Formula; Case; Method; Remark; Result
the gas-phase reaction AlF3(py) → AlF3 + pyridine; py: pyridine; PBE0-D3(BJ); this method missed its lab check; "enthalpy of bond dissociation at 298 K 180.6 kJ mol⁻¹; reaction entropy ΔS_r (298 K, 1 bar) 151 J/(mol K)"
gas-phase reaction PH3 → PH2 + H; -; r²SCAN-D4//PBE0-D3(BJ); -; enthalpy of bond dissociation at 298 K 332.3 kJ mol⁻¹
gas-phase reaction AlMe2(NEtMe) → AlMe2 + NEtMe; -; PBE0-D3(BJ); not checked against measurements; "enthalpy of bond dissociation at 298 K 372.8 kJ mol⁻¹; reaction entropy ΔS_r (298 K, 1 bar) 185 J/(mol K)"
gas-phase reaction BCl2(OiPr) → BCl2 + OiPr; -; r²SCAN-D4//PBE0-D3(BJ); not checked against measurements; enthalpy of bond dissociation at 298 K 538.5 kJ mol⁻¹
gas-phase reaction LaCp3(NCMe) → LaCp3 + MeCN; NCMe: acetonitrile; r²SCAN-D4//PBE0-D3(BJ); not checked against measurements; enthalpy of bond dissociation at 298 K 65.9 kJ mol⁻¹
gas-phase reaction Mg(acac)2(PMe3) → Mg(acac)2 + PMe3; acac: acetylacetonato; r²SCAN-D4//PBE0-D3(BJ); not checked against measurements; enthalpy of bond dissociation at 298 K 39.2 kJ mol⁻¹
the gas-phase reaction MoOF4 → MoOF3 + F; -; PBE0-D3(BJ); -; "enthalpy of bond dissociation at 298 K 419.2 kJ mol⁻¹; reaction entropy ΔS_r (298 K, 1 bar) 173 J/(mol K)"
gas-phase reaction AuCl(NCMe) → AuCl + MeCN; NCMe: acetonitrile; PBE0-D3(BJ); this method missed its lab check; "enthalpy of bond dissociation at 298 K 183.6 kJ mol⁻¹; reaction entropy ΔS_r (298 K, 1 bar) 151 J/(mol K)"
the gas-phase reaction SbMe3 → SbMe2 + Me; -; PBE0-D3(BJ); -; "enthalpy of bond dissociation at 298 K 244.5 kJ mol⁻¹; reaction entropy ΔS_r (298 K, 1 bar) 161 J/(mol K)"
gas-phase reaction Pd(PF3)2 → Pd(PF3) + PF3; -; PBE0-D3(BJ); not checked against measurements; "enthalpy of bond dissociation at 298 K 127.0 kJ mol⁻¹; reaction entropy ΔS_r (298 K, 1 bar) 141 J/(mol K)"
the gas-phase reaction Ti(C5Me5)(OEt)3 → Ti(C5Me5)(OEt)2 + OEt; -; ωB97M-V//PBE0-D3(BJ); not checked against measurements; "enthalpy of bond dissociation at 298 K 346.5 kJ mol⁻¹; G(products) − G(reactants) at 298 K and 1 bar 285 kJ mol⁻¹; G(products) − G(reactants) at 500 K and 1 bar 241 kJ mol⁻¹; G(products) − G(reactants) at 700 K and 1 bar 198 kJ mol⁻¹"
gas-phase reaction HfMeCl3 → HfMeCl2 + Cl; -; r²SCAN-D4//PBE0-D3(BJ); not checked against measurements; enthalpy of bond dissociation at 298 K 523.5 kJ mol⁻¹
the gas-phase reaction Hf(NMe2)4(NCMe) → Hf(NMe2)4 + MeCN; NCMe: acetonitrile; ωB97M-V//PBE0-D3(BJ); not checked against measurements; "enthalpy of bond dissociation at 298 K 28.0 kJ mol⁻¹; G(products) − G(reactants) at 298 K and 1 bar -16 kJ mol⁻¹; G(products) − G(reactants) at 500 K and 1 bar -48 kJ mol⁻¹; G(products) − G(reactants) at 700 K and 1 bar -79 kJ mol⁻¹"
gas-phase reaction WCl4 → WCl3 + Cl; -; ωB97M(2)//PBE0-D3(BJ); -; enthalpy of bond dissociation at 298 K 368.0 kJ mol⁻¹
gas-phase reaction IrCp(CO)(NH3) → IrCp(NH3) + CO; -; CCSD(T)//PBE0-D3(BJ); not checked against measurements; enthalpy of bond dissociation at 298 K 272.3 kJ mol⁻¹
gas-phase reaction NbCl5(PH3) → NbCl5 + PH3; -; PBE0-D3(BJ); not checked against measurements; "enthalpy of bond dissociation at 298 K 61.9 kJ mol⁻¹; reaction entropy ΔS_r (298 K, 1 bar) 150 J/(mol K)"
gas-phase reaction MoMeF5 → MoF5 + Me; -; CCSD(T)//PBE0-D3(BJ); -; enthalpy of bond dissociation at 298 K 112.4 kJ mol⁻¹
gas-phase reaction ZrF3Cl → ZrF3 + Cl; -; ωB97M-V//PBE0-D3(BJ); not checked against measurements; "enthalpy of bond dissociation at 298 K 495.5 kJ mol⁻¹; G(products) − G(reactants) at 298 K and 1 bar 456 kJ mol⁻¹; G(products) − G(reactants) at 500 K and 1 bar 430 kJ mol⁻¹; G(products) − G(reactants) at 700 K and 1 bar 404 kJ mol⁻¹"
gas-phase reaction SiCl3I → SiCl3 + I; -; ωB97M-V//PBE0-D3(BJ); -; "enthalpy of bond dissociation at 298 K 294.8 kJ mol⁻¹; G(products) − G(reactants) at 298 K and 1 bar 254 kJ mol⁻¹; G(products) − G(reactants) at 500 K and 1 bar 225 kJ mol⁻¹; G(products) − G(reactants) at 700 K and 1 bar 197 kJ mol⁻¹"
gas-phase reaction SeHCl → SeH + Cl; -; CCSD(T)//PBE0-D3(BJ); -; enthalpy of bond dissociation at 298 K 239.0 kJ mol⁻¹
the gas-phase reaction In(Me-amd) → In + Me-amd; Me-amd: N,N'-dimethylacetamidinato; CCSD(T)//PBE0-D3(BJ); "not checked against measurements; spin-orbit coupling is treated only roughly; the program warned about an electronic state"; enthalpy of bond dissociation at 298 K 333.4 kJ mol⁻¹
gas-phase reaction ZrMe3 → ZrMe2 + Me; -; CCSD(T)//PBE0-D3(BJ); "not checked against measurements; a ground state's spin is unsure"; enthalpy of bond dissociation at 298 K 309.7 kJ mol⁻¹
gas-phase reaction Cr(CO)5(PEt3) → Cr(CO)4(PEt3) + CO; -; CCSD(T)//PBE0-D3(BJ); the program warned about an electronic state; enthalpy of bond dissociation at 298 K 182.8 kJ mol⁻¹
gas-phase reaction Sn(NHtBu)4 → Sn(NHtBu)3 + NHtBu; -; ωB97M-V//PBE0-D3(BJ); not checked against measurements; "enthalpy of bond dissociation at 298 K 278.9 kJ mol⁻¹; G(products) − G(reactants) at 298 K and 1 bar 216 kJ mol⁻¹; G(products) − G(reactants) at 500 K and 1 bar 172 kJ mol⁻¹; G(products) − G(reactants) at 700 K and 1 bar 127 kJ mol⁻¹"